Calculated properties

Formula, System, Functional, Remark, Result
"InGaZnO4 (amorphous, quench rate = 3 K/ps)", "O atom (bonded to 2 In and 1 Zn at 1.89 to 2.14 Å), melt-quench model no. 4, without defects", LAK on r2SCAN geometries, such values missed their lab check; a learned potential made the glass, ¹⁷O NMR quadrupolar coupling parameter C_Q 5.06 MHz
"silanol-terminated SiO2 (α-cristobalite, (101) face) with 4.9 single ≡Si–OH sites per nm²", "O atom (in Cl3HHfInO2; bonded to Hf and In) of the adsorbed product of the step In-O-H* + HfCl4 → In-O-HfCl3* + HCl (earlier: InMe3 binds at O-H and loses Me as CH4, then H2O replaces the grafted group's Me with OH, releasing CH4 (twice)), surface coverage 0.61 nm⁻²", HSE06 ΔSCF on r2SCAN+rVV10 geometries, not checked against measurements; the product may have lower forms, ΔBE(O 1s) vs. gas-phase H2O (reference O bonded to 2 H) -3.42 eV